Calculated properties

[LAK on r2SCAN geometries] amorphous InGaZnO4, Zn atom (bonded to 4 O; 3.53 Å from the defect) at an O vacancy holding two H (charge 0; as two H on metals; the missing O was bonded to 2 In and 1 Ga; nearest metals In at 2.0 Å, Ga at 2.0 Å, In at 2.9 Å, Ga at 3.6 Å and Ga at 3.9 Å) (remark: such values missed their lab check; a learned potential made the glass; includes a lasting rearrangement of the glass): C_Q(⁶⁷Zn) = 21.0 MHz